Compound; Symmetry; System; Functional; Remark; Result
cubic RbKRhF₆; F4̄3m; -0.75% uniaxial deformation along [001]; SevenNet-l3i5 (machine-learned potential); -; "energy relative to the unstrained structure 0.054 meV atom⁻¹; applied uniaxial stress (σ > 0 for tension) -0.127 GPa"
TaSiC2; P63mc; +2.25% biaxial strain in the (0001) plane; PBE; -; "DOS within ~0.2 eV of E_F 0.351 states/eV per atom; energy relative to the unstrained structure 16.07 meV atom⁻¹; avg. in-plane stress (+ = tension) 8.881 GPa"
hexagonal MoSSe; P6̄m2; (0001) biaxial strain, ε_∥ = +1.5%, ε_⊥ = 0; SevenNet-0+D3(BJ) (machine-learned potential); -; wavenumber of the lowest-lying optical phonon at the Brillouin zone centre (negative if imaginary) 15.08 1/cm
monoclinic Hf₅Zr₂N₇; C2/m; at a pressure of 6 GPa; vdW-DF-cx; -; DOS within ~0.4 eV of E_F 0.290 states/eV per atom
rhombohedral CoPd; R3̄m; -; PBEsol; -; "volumetric mass density 10.72 g cm⁻³; mean NN distance 2.610 Å; a 2.643 Å; unit-cell edge length c 12.71 Å; minimum nearest-neighbour distance for Pd 2.610 Å"
orthorhombic PbTiTe₃; Amm2; -; PBE; doubtful; DOS within ~0.2 eV of E_F 0.493 states/eV per atom
monoclinic Pt₂Ir₂GeSi₃; Pm; -; MACE-MPA-0 (machine-learned potential); -; formation energy -0.64 eV per atom
ZnCu; Pmma; -; PBE; -; wavenumber of the lowest-lying optical phonon at the Brillouin zone centre (negative if imaginary) 57.81 1/cm
hexagonal InAlN₂; P6̄m2; at a pressure of 16 GPa; r2SCAN; -; relative volume variation -7.415 %
trigonal GaAlSeS; P3m1; +1.2% biaxial strain parallel to (0001); optB88-vdW; -; calculated minimum direct energy gap 1.410 eV
monoclinic HfSnS₃O; Cm; +2.4% uniaxial deformation along [010]; PBE; -; V/N 21.8 Å³/atom
cubic NaNF₆; Fm3̄m; -; PBEsol; doubtful; directional harmonic mean hole mass ⟨1/m_h*⟩⁻¹ 6.338 m₀